DFT results

[r2SCAN with a full core hole] amorphous InGaZnO4 of low density (4.75 g/cm³), mean spectrum of 8 random O atoms, defect-free, quenched sample 4, 1 eV broadening, energy scale calibrated to ZnO's measured peak (remark: such values missed their lab check; a learned potential made the glass): oxygen K-edge photoabsorption onset (defined by σ reaching 0.25 Mb) = 531.66 eV, centroid energy of the O K-edge absorption spectrum between 528 and 548 eV = 538.52 eV, O K-edge NEXAFS peak energy (sole peak) = 534.4 eV
[LAK with a full core hole on r2SCAN geometries] amorphous In-Ga-Zn oxide (In:Ga:Zn = 4:1:1), O atom (neighbours Ga at 1.79 Å (which has 4 O), Zn at 1.90 Å (4 O), In at 2.06 Å (6 O)), defect-free, quenched sample 1, 1 eV broadening, energy scale calibrated to ZnO's measured peak (remark: such values missed their lab check; a learned potential made the glass): oxygen K-edge photoabsorption onset (defined by σ reaching 0.25 Mb) = 532.46 eV, centroid energy of the O K-edge absorption spectrum between 528 and 548 eV = 538.77 eV, O K-edge XAS peak position (1st of 3 peaks) = 534.2 eV, O K-edge NEXAFS peak energy (2nd peak out of 3) = 539.0 eV, E_peak (O K-edge absorption, peak 3 of 3) = 543.6 eV
[r2SCAN with a full core hole] amorphous In-Ga-Zn oxide (In:Ga:Zn = 10:1:1), O atom (neighbours In at 2.17 Å (which has 6 O), In at 2.23 Å (6 O), In at 2.23 Å (6 O), In at 2.28 Å (5 O)), defect-free, quenched sample 1, 1 eV broadening, energy scale calibrated to ZnO's measured peak (remark: such values missed their lab check; a learned potential made the glass): oxygen K-edge photoabsorption onset (defined by σ reaching 0.25 Mb) = 531.31 eV, centroid energy of the O K-edge absorption spectrum between 528 and 548 eV = 537.92 eV, O K-edge XAS peak position (1st of 2 peaks) = 533.7 eV, O K-edge NEXAFS peak energy (2nd peak out of 2) = 538.3 eV
[r2SCAN with half a core hole] amorphous Ga2O3, O atom (neighbours Ga at 1.86 Å (which has 5 O), Ga at 1.88 Å (4 O), Ga at 1.90 Å (5 O)), defect-free, quenched sample 4, rearranged to a lower form, 1 eV broadening, energy scale calibrated to ZnO's measured peak (remark: such values missed their lab check; a learned potential made the glass): oxygen K-edge photoabsorption onset (defined by σ reaching 0.25 Mb) = 533.16 eV, centroid energy of the O K-edge absorption spectrum between 528 and 548 eV = 539.70 eV, O K-edge XAS peak position (1st of 5 peaks) = 534.5 eV, O K-edge NEXAFS peak energy (2nd peak out of 5) = 537.3 eV, E_peak (O K-edge absorption, peak 3 of 5) = 539.4 eV, X-ray absorption peak energy Ep (O K edge, 4th of 5 peaks) = 541.5 eV
[r2SCAN with half a core hole] amorphous In-Ga-Zn oxide (In:Ga:Zn = 2:1:1), O atom (neighbours Ga at 1.91 Å (which has 4 O), Ga at 1.94 Å (4 O), Zn at 2.16 Å (4 O), In at 2.31 Å (5 O)), defect-free, quenched sample 1, 1 eV broadening, energy scale calibrated to ZnO's measured peak (remark: such values missed their lab check; a learned potential made the glass): oxygen K-edge photoabsorption onset (defined by σ reaching 0.25 Mb) = 532.13 eV, centroid energy of the O K-edge absorption spectrum between 528 and 548 eV = 538.80 eV, O K-edge XAS peak position (1st of 2 peaks) = 534.5 eV, O K-edge NEXAFS peak energy (2nd peak out of 2) = 539.0 eV
[LAK with a full core hole on r2SCAN geometries] amorphous In-Ga-Zn-O (In:Ga:Zn = 4:2:3), O atom (neighbours Ga at 1.83 Å (which has 4 O), In at 2.19 Å (6 O), In at 2.24 Å (6 O), Zn at 2.33 Å (5 O)), defect-free, quenched sample 3, 1 eV broadening, energy scale calibrated to ZnO's measured peak (remark: such values missed their lab check; a learned potential made the glass): oxygen K-edge photoabsorption onset (defined by σ reaching 0.25 Mb) = 532.13 eV, centroid energy of the O K-edge absorption spectrum between 528 and 548 eV = 538.14 eV, O K-edge XAS peak position (1st of 2 peaks) = 534.2 eV, O K-edge NEXAFS peak energy (2nd peak out of 2) = 536.9 eV
[LAK with a full core hole on r2SCAN geometries] amorphous In-Ga-Zn-O (In:Ga:Zn = 1:1:4), mean spectrum of 32 random O atoms, defect-free, 1 eV broadening, energy scale calibrated to ZnO's measured peak (remark: such values missed their lab check; a learned potential made the glass): oxygen K-edge photoabsorption onset (defined by σ reaching 0.25 Mb) = 531.96 eV, centroid energy of the O K-edge absorption spectrum between 528 and 548 eV = 538.51 eV, O K-edge NEXAFS peak energy (sole peak) = 534.8 eV
[r2SCAN with a full core hole] amorphous In-Ga-Zn-O (In:Ga:Zn = 5:1:6), O atom (neighbours Ga at 1.82 Å (which has 4 O), Zn at 1.90 Å (4 O), Zn at 1.95 Å (5 O)), defect-free, quenched sample 2, 1 eV broadening, energy scale calibrated to ZnO's measured peak (remark: such values missed their lab check; a learned potential made the glass): oxygen K-edge photoabsorption onset (defined by σ reaching 0.25 Mb) = 532.13 eV, centroid energy of the O K-edge absorption spectrum between 528 and 548 eV = 538.71 eV, O K-edge XAS peak position (1st of 3 peaks) = 534.5 eV, O K-edge NEXAFS peak energy (2nd peak out of 3) = 537.1 eV, E_peak (O K-edge absorption, peak 3 of 3) = 538.5 eV
[LAK with a full core hole on r2SCAN geometries] amorphous In-Ga-Zn-O (In:Ga:Zn = 1:2:1), O atom (neighbours Ga at 1.88 Å (which has 4 O), Zn at 2.01 Å (4 O), In at 2.16 Å (5 O), In at 2.49 Å (7 O)), defect-free, quenched sample 2, 1 eV broadening, energy scale calibrated to ZnO's measured peak (remark: such values missed their lab check; a learned potential made the glass): oxygen K-edge photoabsorption onset (defined by σ reaching 0.25 Mb) = 532.33 eV, centroid energy of the O K-edge absorption spectrum between 528 and 548 eV = 538.07 eV, O K-edge XAS peak position (1st of 2 peaks) = 534.9 eV, O K-edge NEXAFS peak energy (2nd peak out of 2) = 543.8 eV
[r2SCAN with half a core hole] amorphous In-Ga oxide (In:Ga = 1:1), O atom (neighbours Ga at 1.93 Å (which has 5 O), In at 2.02 Å (5 O), In at 2.13 Å (6 O)), defect-free, quenched sample 3, 1 eV broadening, energy scale calibrated to ZnO's measured peak (remark: such values missed their lab check; a learned potential made the glass): oxygen K-edge photoabsorption onset (defined by σ reaching 0.25 Mb) = 531.55 eV, centroid energy of the O K-edge absorption spectrum between 528 and 548 eV = 538.75 eV, O K-edge XAS peak position (1st of 4 peaks) = 533.1 eV, O K-edge NEXAFS peak energy (2nd peak out of 4) = 535.4 eV, E_peak (O K-edge absorption, peak 3 of 4) = 541.2 eV, X-ray absorption peak energy Ep (O K edge, 4th of 4 peaks) = 543.4 eV
[r2SCAN with half a core hole] amorphous In-Ga-Zn oxide (In:Ga:Zn = 1:1:2), O atom (neighbours Ga at 1.89 Å (which has 5 O), Zn at 1.97 Å (4 O), Zn at 2.08 Å (5 O), In at 2.18 Å (5 O)), defect-free, quenched sample 4, 1 eV broadening, energy scale calibrated to ZnO's measured peak (remark: such values missed their lab check; a learned potential made the glass): oxygen K-edge photoabsorption onset (defined by σ reaching 0.25 Mb) = 531.85 eV, centroid energy of the O K-edge absorption spectrum between 528 and 548 eV = 539.15 eV, O K-edge XAS peak position (1st of 3 peaks) = 535.5 eV, O K-edge NEXAFS peak energy (2nd peak out of 3) = 539.2 eV, E_peak (O K-edge absorption, peak 3 of 3) = 541.6 eV
[r2SCAN with half a core hole] amorphous In-Ga-Zn-O (In:Ga:Zn = 1:3:2), O atom (of a hydroxyl; neighbours Ga at 2.05 Å (which has 5 O), In at 2.28 Å (5 O), In at 2.34 Å (6 O); H at 0.991 Å; 0.99 Å from the defect) at interstitial H (charge +1; as a hydroxyl; nearest metals Ga at 2.4 Å, Zn at 2.6 Å, In at 2.6 Å, Ga at 2.7 Å and Zn at 2.9 Å), 1 eV broadening, energy scale calibrated to ZnO's measured peak (remark: such values missed their lab check; a learned potential made the glass): oxygen K-edge photoabsorption onset (defined by σ reaching 0.25 Mb) = 533.31 eV, centroid energy of the O K-edge absorption spectrum between 528 and 548 eV = 540.02 eV, O K-edge XAS peak position (1st of 4 peaks) = 536.3 eV, O K-edge NEXAFS peak energy (2nd peak out of 4) = 539.8 eV, E_peak (O K-edge absorption, peak 3 of 4) = 541.3 eV, X-ray absorption peak energy Ep (O K edge, 4th of 4 peaks) = 542.9 eV